DFT results

Task: estimate the r2SCAN+rVV10 result for rock-salt rubidium chloride.
Answer: calculated density 2.86 g/cc, ΔE vs. competing phases -352 meV/atom and E_coh 3.35 eV atom⁻¹
Experiment gives it a density of 2.797 g/cm³ (rock salt, 300 K, X-ray density) and a cohesive energy of 639 kJ/mol (heats of formation).

Task: estimate the r2SCAN result for Sr2Ni5Zn12 (space group R-3m).
Answer: calculated density 7.19 g/cc, ΔE vs. competing phases 42 meV/atom, E_coh 2.56 eV atom⁻¹ and density of states at the Fermi energy 0.47 per eV per atom

Q: What does r2SCAN give for V4SiSb2 (space group I4/mcm, no. 140)?
A: The calculated density is 6.65 g/cc, the ΔE vs. competing phases is 10 meV/atom, the E_coh is 4.44 eV atom⁻¹ and the density of states at the Fermi energy is 0.62 per eV per atom.

Task: estimate the r2SCAN result for Ca3Na2Cl8 (space group R-3m, no. 166).
Answer: calculated density 2.03 g/cc, ΔE vs. competing phases 18 meV/atom and E_coh 3.97 eV atom⁻¹